Computed values

- SiH2CH3 adsorbed on Si-terminated IrSi(011) (axes b < a < c) precovered with 8.9 CH3 per nm², in-plane cell area 1.57 nm²: rev-vdW-DF2 (remark: the layer has a lower arrangement that the search missed) smallest bond length between Si of the adsorbate and Ir of the surface 2.34 Å, smallest bond length between H of the adsorbate and Ir of the surface 1.68 Å, d_max(C-H) within the adsorbate 1.10 Å, C-Si bond length of the adsorbed species 1.91 Å, d_max(Si-H) within the adsorbate 1.78 Å
- SiH2_ads on iridium (100): rev-vdW-DF2 smallest bond length between Si of the adsorbate and Ir of the surface 2.39 Å, Si-H bond length of the adsorbed species 1.50 Å